First-principles data

Within PBEsol on r2SCAN geometries, Li on Ta's site in TiTaN2 in I41/amd (an ordered alloy) (remark: not checked against measurements) is found to have a solution energy (against bulk Li and bulk Ta) of -0.56 eV.
an Al vacancy in the (110) surface of fcc Al (ideal bulk termination) was studied in DFT-r2SCAN (remark: not checked against measurements; this ideal face wouldn't be stable in equilibrium), where its formation energy (against the bulk) equals 0.07 eV.
V_O near the a-Al2O3/a-InGaZnO4 interface (0.2 Å into the amorphous InGaZnO4 from interface 1, total charge +2, reaction: H in the O vacancy + H on a nearby anion → the vacancy + H2) was studied in DFT-HSE06 (remark: one path at one site in one model; not checked against measurements), where its forward barrier equals 1.58 eV, its reverse barrier equals 0.73 eV and its reaction energy (final less initial state) equals 0.85 eV.
Within DFT-HSE06, a pair made of a vacancy on the In sublattice and a H interstitial defect (V_In–H_i) in bixbyite In2O3 (charge -1, spin 1/2, on the In site with 6 O at a mean 2.19 Å, about C1 symmetry, nucleus: O with 3 In at 2.18 to 2.29 Å, with the most spin) (remark: this charge is never the stable one) is found to have a net p spin on the atom (in its PAW sphere) of 0.716 electrons.
Within r2SCAN+rVV10, the reaction O-[C6H15Si]* + HfCl4 → O-HfCl3* + [C6H15Si]Cl at a full inhibitor layer of butyl(dimethylamino)dimethylsilane (bound by SiMe2(nBu)(NMe2) + H* → SiC6H15* + C2H7N; 2.1 per nm²) on amorphous SiO2 with 4.1 OH per nm² (1.45 nm² cell) (remark: not checked against measurements; one patch of a glass that a learned potential made; the slab has a lower form) is found to have a transition-state energy (relative to the separated reactants) of 1.24 eV, an activation barrier (from the adsorbed state) of 2.04 eV, a reaction energy (from the separated reactants to the adsorbed products) of 0.46 eV and a reaction energy (from the separated reactants to the separated products) of 0.73 eV.
Within transition-state theory on ωB97M-V//PBE0-D3(BJ), the gas-phase reaction Ga(NMe2)3 + H2O → Ga(NMe2)2(OH) + HNMe2 (remark: not checked against measurements; the reactants first form a complex; the barrier from the reactants' complex may be much higher) is found to have a log10 of the rate per molecule in s⁻¹ under 100 Pa of the co-reactant (200 °C) of 4.3, a log10 of the rate per molecule in s⁻¹ under 100 Pa of the co-reactant (300 °C) of 4.0 and a log10 of the rate per molecule in s⁻¹ under 100 Pa of the co-reactant (400 °C) of 3.8.
A pair made of substitutional N and substitutional Sn (N_Si–Sn_Si) in diamond cubic Si in Fd-3m (lowest-energy structure taken separately for each charge) was studied in DD-r2SCAN, where its relaxation volume (charge -1, Fermi level at the valence band top) equals -12.9 Å³, its relaxation volume (charge -1, Fermi level at the conduction band bottom) equals -10.2 Å³, its slope of the formation energy with tensile biaxial strain in the (001) plane (charge -1, Fermi level at the valence band top) equals 101 meV/%, its slope of the formation energy with tensile strain under uniaxial stress along [110] (charge -1, Fermi level at the valence band top, minimum over orientations) equals -18 meV/% and its slope of the formation energy with tensile strain under uniaxial stress along [110] (charge -1, Fermi level at the valence band top, maximum over orientations) equals 113 meV/%.
polar orthorhombic HfO2 (space group Pca2₁) ((011)-oriented layer strained biaxially by +2%, whole-crystal polarization flip by way of the tetragonal polymorph) was studied in DFT-PBEsol (remark: not checked against measurements; the tetragonal structure is distorted), where its switching barrier equals 73.9 meV per formula unit and its spontaneous polarization (half the charge switched along c) equals 48.9 μC/cm².
Within rev-vdW-DF2, the reaction NH3* → NH2* + H* on Si-terminated ZrSi2(021) (axes c < a < b) (remark: not checked against measurements) is found to have a reaction energy (each species adsorbed separately) of -1.08 eV.
Within PBE0-D3(BJ), the gas-phase reaction B(NHMe)3 → B(NHMe)2 + NHMe (remark: not checked against measurements) is found to have a bond dissociation enthalpy at 298 K of 474.1 kJ/mol and a reaction entropy at 298 K and 1 bar of 193 J/(mol K).
Within HSE06 ΔSCF, an O atom (bonded to 1 H at 0.96 Å, 1 Si at 1.67 Å and 1 Zr at 2.32 Å; bonded to the added H; 0.9 Å into the amorphous SiO2 from the interface) at interstitial H (charge +1; 1.4 Å into the amorphous SiO2 from the interface) in a stack of (100)-oriented orthorhombic Hf0.5Zr0.5O2 on amorphous SiO2 (remark: atoms' shifts narrowly missed their lab check; one small model of the interface; the alloy is an ordered stand-in; includes this model's interface dipole) is found to have a core-level O 1s binding-energy shift (relative to the mean line inside the orthorhombic Hf0.5Zr0.5O2 without the defect) of 2.97 eV.
Within r2SCAN with HSE06 band edges, interstitial F in B4C in Cm (with the pure elements as reservoirs) (remark: a lower state may be missing; not checked against measurements) is found to have a formation energy with Fermi level in mid gap of 0.27 eV and a most stable charge with Fermi level in mid gap of 1 e.
Within LAK on r2SCAN geometries, an O atom (bonded to 1 In, 1 Ga and 2 Zn at 1.85 to 2.21 Å) in amorphous multicomponent oxide with In, Ga and Zn cations in a mole ratio of 1:1:2 (melt-quench model no. 1, without defects) (remark: such values missed their lab check; a learned potential made the glass) is found to have a quadrupole coupling C_Q of ¹⁷O of 3.38 MHz.
the gas-phase reaction AlMe2(OEt) → AlMe(OEt) + Me was studied in CCSD(T)//PBE0-D3(BJ) (remark: not checked against measurements), where its bond dissociation enthalpy at 298 K equals 344.3 kJ/mol.
OCHNCHC(O)O adsorbed on Cu(111) was studied in RPBE//rev-vdW-DF2 (remark: the same calculation in rev-vdW-DF2 missed its lab check), where its formation energy (against H2O(g), CH4(g), NH3(g) and H2(g)) equals 7.91 eV.
Within ωB97X-D3(BJ), gaseous GeCl3(O2CH)⁻ (doublet, anion of: trichloro(formato)germane) is found to have a zero-point energy of 0.735 eV, a lowest harmonic wavenumber of 73 cm-1 and a highest harmonic wavenumber of 2996 cm-1.
S_Mo in free-standing monolayer 2H-MoS2 under 2% biaxial tensile strain was studied in rev-vdW-DF2 (remark: such values missed their lab check), where its transition level above valence band (+1/0) equals -0.23 eV, its transition level below conduction band (+1/0) equals 1.54 eV, its transition level relative to the vacuum level (+1/0) equals -6.29 eV, its transition level above valence band (0/-1) equals 1.23 eV, its transition level below conduction band (0/-1) equals 0.08 eV and its transition level relative to the vacuum level (0/-1) equals -4.83 eV.
the elementary step CH3CCHC(CH2)O* → CH3CCHCCH2* + O* at the Ni/Si-terminated (111) surface of NiSi was studied in harmonic transition-state theory on optB88-vdW//rev-vdW-DF2 (remark: the same calculation in rev-vdW-DF2 missed its lab check on barriers), where its log10 of the forward rate constant in s⁻¹ (200 °C) equals 3.1, its log10 of the forward rate constant in s⁻¹ (300 °C) equals 5.0, its log10 of the forward rate constant in s⁻¹ (400 °C) equals 6.3 and its log10 of the backward rate constant in s⁻¹ (300 °C, per site at unit coverages) equals -7.3.
AlI* on Al/Ir-terminated IrAl(110) was studied in optB88-vdW//rev-vdW-DF2 (remark: the same calculation in rev-vdW-DF2 missed its lab check), where its adsorption energy (negative if bound) equals -3.32 eV and its formation energy (against Al(s), HI(g) and H2(g)) equals -3.01 eV.
An O atom (bonded to 2 In and 2 Ga; 3.92 Å from the defect) at an O vacancy holding one H (charge -1; as H on metal; the missing O was bonded to 3 In and 1 Zn; nearest metals Ga at 1.6 Å, In at 1.7 Å, In at 2.4 Å, Zn at 3.0 Å and In at 3.6 Å) in amorphous In-Ga-Zn oxide (In:Ga:Zn = 2:1:1) was studied in LAK on r2SCAN geometries (remark: such values missed their lab check; a learned potential made the glass; metals trap two of the electrons, and in HSE06 such forms are almost never as stable as charge +1), where its quadrupole coupling C_Q of ¹⁷O equals -2.57 MHz.
gaseous Al(O2CH) (name: (formato)aluminium) was studied in B2GP-PLYP-D3(BJ)//ωB97X-D3(BJ) (remark: not checked against measurements), where its vertical ionization energy equals 8.50 eV and its adiabatic ionization energy equals 8.20 eV.
A full inhibitor layer of butanoic acid (bound by nPrCOOH + NH2* → C4H7O2* + NH3) on NH2/NH-terminated amorphous Si3N4 (4.3 NH2/nm², 4.3 NH/nm²) (1.16 nm² surface unit cell, packing density 4.3 molecules/nm²) was studied in optB88-vdW//r2SCAN+rVV10 (remark: r2SCAN+rVV10 missed its lab check on layers' densities and losses; one patch of a glass that a learned potential made; the slab has a lower form), where its mean reaction energy per molecule equals -0.78 eV and its reaction energy of putting back the most weakly held molecule equals -0.76 eV.
Within DFT-HSE06, As at the N position (As_N) in wurtzite AlN is found to have a distance from the As atom to its nearest neighbour, Al (charge +1) of 2.25 Å, a displacement of the As atom from the lattice site (charge +1) of 0.14 Å, a distance from the As atom to its nearest neighbour, Al (charge 0) of 2.23 Å and a displacement of the As atom from the lattice site (charge 0) of 0.05 Å.
gaseous GeH2I (name: iodogermyl radical) was studied in r2SCAN-D4//ωB97X-D3(BJ) (remark: not checked against measurements; probably a little low, as the bonds to iodine come out too short), where its vertical electron affinity equals 1.59 eV and its anion vertical detachment energy equals 2.87 eV.
gaseous SbCl3(NH3) (name: amminetrichloroantimony) was studied in binary-encounter-Bethe (BEB) theory on Hartree-Fock orbitals with an ωB97M-V threshold (remark: not checked against measurements), where its total electron-impact ionization cross section at 10 eV equals 0.0424 Å², its total electron-impact ionization cross section at 12 eV equals 0.437 Å², its total electron-impact ionization cross section at 15 eV equals 2.46 Å², its total electron-impact ionization cross section at 20 eV equals 6.41 Å², its total electron-impact ionization cross section at 30 eV equals 11.7 Å² and its total electron-impact ionization cross section at 50 eV equals 15.8 Å².
Within HSE06 + one-dimensional multiphonon theory, a vacancy on the Zr sublattice (V_Zr) in monoclinic ZrO2 (net magnetization 1 μB (q = -1), 0 μB (q = -2), metastable geometry for q = -1) (remark: one charge is never the lowest (negative U); depends on where the coupling is taken; such values missed their lab check badly, and real capture can be far faster) is found to have a direct multiphonon capture cross-section at 300 K (electron capture at charge -1) of 3e-22 cm², a direct multiphonon capture cross-section at 150 K (electron capture at charge -1) of 6.7e-24 cm², a direct multiphonon capture cross-section at 450 K (electron capture at charge -1) of 5.1e-21 cm², a direct multiphonon capture coefficient at 300 K (electron capture at charge -1) of 2e-15 cm³/s and an activation energy of the capture cross-section near 300 K (electron capture at charge -1) of 0.17 eV.
Within CCSD(T)//ωB97X-D3(BJ), the gas-phase dissociative electron attachment e⁻ + PtHMe3 → PtHMe2 + CH3⁻ (remark: not checked against measurements) is found to have a thermochemical threshold energy at 0 K of 1.83 eV.
Within DFT-HSE06, a vacancy on the F sublattice (V_F) in CaF2 in Fm-3m (lowest-energy structure taken separately for each charge) (remark: not checked against measurements) is found to have a change in formation energy at a hydrostatic volume change of -1.5% (charge +1, Fermi level at the valence band top) of 3 meV, a change in formation energy at a hydrostatic volume change of +1.5% (charge +1, Fermi level at the valence band top) of -6 meV, a change in formation energy at -2% biaxial strain in the (001) plane (charge +1, Fermi level at the valence band top) of 49 meV, a change in formation energy at +2% biaxial strain in the (001) plane (charge +1, Fermi level at the valence band top) of 83 meV, a change in formation energy at -1% strain under uniaxial stress along [110] (charge +1, Fermi level at the valence band top) of 7 meV and a change in formation energy at +1% strain under uniaxial stress along [110] (charge +1, Fermi level at the valence band top) of 11 meV.
solid Al3(OMe)3Cl6 (molecular crystal, space group P21/c, 4 formula units per primitive cell) was studied in r2SCAN+rVV10//rev-vdW-DF2 (remark: the same calculation in rev-vdW-DF2 missed its lab check on differences between like compounds; melting and decomposition are ignored), where its log10 of the vapor pressure in Pa (25 °C) equals -3.3, its log10 of the vapor pressure in Pa (75 °C) equals -0.4, its log10 of the vapor pressure in Pa (125 °C) equals 1.8, its log10 of the vapor pressure in Pa (175 °C) equals 3.5 and its sublimation temperature at a vapor pressure of 1 Torr equals 407 K.
Within LAK on r2SCAN geometries, an O atom (bonded to 3 In and 1 Zn; 3.94 Å from the defect) at an O vacancy (charge +2; the missing O was bonded to 1 In and 3 Zn; nearest metals Zn at 1.9 Å, In at 2.1 Å, Zn at 2.2 Å, Zn at 3.1 Å and Zn at 3.2 Å) in amorphous ternary oxide containing indium and zinc in a mole ratio of 1 to 1 (remark: such values missed their lab check; a learned potential made the glass) is found to have a quadrupole coupling C_Q of ¹⁷O of -2.44 MHz.
Within ωB97M-V//ωB97X-D3(BJ), the gas-phase dissociative ionization e⁻ + TMDSO → (CH3)2SiHOSiH(CH2)CH3⁺ (rearranged) + H + 2 e⁻ (parent molecule: 1,1,3,3-tetramethyldisiloxane) (remark: not checked against measurements) is found to have a thermochemical threshold energy at 0 K of 9.75 eV.
the elementary step CH2C(C)CH2* + O* → CH2C(C)CH* + OH* on Ru(0001) was studied in rev-vdW-DF2 (remark: not checked against measurements), where its reaction energy (each species adsorbed separately) equals 0.83 eV.